Simulation summary

A surface W atom (bonded to H and 10 W, and to 2 C of the adsorbate; 0.1 Å above the adsorbate-free surface's top heavy atom) beside intact adsorbed tricarbonyl(1,3-cyclohexadiene)ruthenium on pristine tungsten (110) substrate (coverage 0.88 per nm²) was studied in r2SCAN ΔSCF on r2SCAN+rVV10 geometries (remark: its lab check passed, but had no case like this; partly dissociated, with a bond stretched by over 18%), where its core-level W 4f7/2 binding energy (from the Fermi level, calibrated to one measured line) equals 31.37 eV, its core-level W 4f7/2 binding-energy shift (relative to the substrate's own line) equals -0.02 eV, its initial-state part of the W 4f7/2 shift (relative to the substrate's own line) equals 0.09 eV and its final-state (screening) part of the W 4f7/2 shift (relative to the substrate's own line) equals -0.11 eV.